According to PBEsol, Al2B2GaN2P3 [Imm2] has a DOS near EF (about ±0.4 eV) of 0.148 states/eV per atom.

At the r2SCAN level, a neutral In antisite on the Zr site (In(Zr)) in GeInZr4 [P4/mcc] (24 atoms per supercell) shows a mean outward displacement of first-shell atoms from the defect site of 0.088 angstrom and a displacement d_max of the most displaced host atom of 0.115 angstrom.

At the r2SCAN level, Au6Hf2Ru(001) [C2/m] (slab thickness = 6.2 Å) shows a work function of 4.8 eV.

At the LDA level, PdNi7Ge2Si6 [Pm] shows a DOS near EF (about ±0.4 eV) of 0.302 states/eV per atom.

At the LDA level, CuMgP(001) [P4/nmm] (slab thickness = 6.1 Å) (remark: doubtful: the gap is so narrow that the bands may be crossed or inverted) shows a calculated Eg of 0.0 eV.

According to r2SCAN, LaMg2Pd(010) [Cmcm] (slab thickness = 10.4 Å) has a mean distance to the closest neighbouring atom of 2.848 angstrom, a film thickness (nucleus to nucleus) of 9.073 angstrom and a shortest interatomic distance of 2.767 angstrom.

According to PBEsol, Cu5ScY4(110) [P4/mmm] (slab thickness = 7.2 Å) has a work function of 3.3 eV.

According to PBEsol, Al5IrRh4(110) [P4/mmm] (slab thickness = 8.4 Å) has a DOS near EF (about ±0.2 eV) of 0.408 states/eV per atom.

According to HSE06, CuF6NiSr [C2] has a maximum local spin moment of 1.794 μ_B.

At the HSEsol level, the (110) surface of La8Zn [I4/mmm] (7.5 Å film) shows a DOS near EF (about ±0.2 eV) of 1.002 states/eV per atom.

According to PBEsol, CrMn4Nb5(110) [P4/mmm] (slab thickness = 6.4 Å) has a surface energy per unit area of 2.9 J/m2.

At the GAM level, barium hexaboride [Pm-3m] shows a calculated largest gap near EF of 0.285 eV and a calculated electronic gap between occupied and empty levels of 0.285 eV.

At the HSE06 level, N4NbZr4(100) [I4/m] (slab thickness = 10.6 Å) shows a work function of 2.4 eV.

At the r2SCAN level, F5MnSc [C2/c] shows a maximum local spin moment of 4.341 μ_B.

At the r2SCAN+D3(BJ) level, C6FeN6Sn2 [P-3] shows an atomic volume of 16 Å^3/atom.

According to r2SCAN, a Pt dopant on a Ta site (Pt(Ta)) in cubic Laves phase Cr2Ta (substitution level 1/8) has a lattice parameter a of 6.866 angstrom, an avg. dopant–NN distance (16 neighbors) of 2.862 angstrom and a per-atom volume change ΔV/V0 of -1.170 %.

At the PBEsol level, an In dopant on a Si site (In(Si)) (site 3 of 5) in C8Si5Ta3 [Pm] (substitution level 1/10) shows a substitutional energy of 1.5 eV.

At the r2SCAN level, Al3MoSc4 [I4/mmm] shows a lattice parameter a of 4.768 angstrom and a c lattice constant of 13.43 angstrom.

According to HSE06, a neutral vacant Pd site (Va(Pd)) (11-fold site) in Pd5SeSn [P4/mmm] (28-site supercell, all Δμ = 0 relative to the elemental phases) (remark: doubtful: it includes the strain energy of another functional's geometry) has a ΔEf of 0.7 eV.

At the GAM level, CaF4Mg(110) [C2/c] (slab thickness = 9.6 Å) (remark: doubtful: it includes the strain energy of another functional's geometry) shows a surface energy per unit area of 0.6 J/m2.

At the vdW-DF-cx level, BiInMnZr6 [P-6] shows a DOS near EF (about ±0.4 eV) of 1.045 states/eV per atom.

According to MS1, AuCl2K(11-20) [P63/mmc] (slab thickness = 7.4 Å) (remark: doubtful: it includes the strain energy of another functional's geometry) has a surface energy per unit area of 0.1 J/m2.

According to r2SCAN, the (11-20) surface of Ti6NO2 [P-31m] (7.7 Å film) has a surface energy per unit area of 2.8 J/m2.

At the vdW-DF-C09 level, the (100) surface of LaPd2Sn2 [C2/m] (8.4 Å film) shows a work function of 3.9 eV.

At the PET-OMAD-S+D3(BJ) (machine-learned potential) level, a 2D sheet of 3R-CCl2Lu2 (1-layer) shows a cleavage energy Ecl of 0.4 J/m2.

According to r2SCAN+SOC, IrPt4Sc5 [P4/mmm] (remark: doubtful: it includes the strain energy of another functional's geometry) has a ΔEf of -1.3 eV/atom.

According to HSE06, the (100) surface of HfTiS4 [P21] (11.6 Å film) has a surface energy per unit area of 0.5 J/m2.

According to LDA, Sb substituting for As (site 4 of 7) in In8PAs7 [Cm] (1 in 21) (remark: doubtful: it includes the strain energy of another functional's geometry) has a substitutional energy of 0.3 eV.

According to PBEsol, LaN2(010) [C2/c] (slab thickness = 8.2 Å) has a surface energy per unit area of 1.1 J/m2.

According to HSE06, a Se dopant on a P site (Se(P)) in P2PdW [P63/mmc] (substitution level 1/16) has a substitutional energy of 0.7 eV.

At the HSE06 level, W4Rh5Zn [P4/mmm] shows a DOS near EF (about ±0.4 eV) of 0.393 states/eV per atom.

According to r2SCAN+D3(BJ)-ATM, AgAl3Au2Sc3 [P31c] has a ΔEf of -0.7 eV/atom.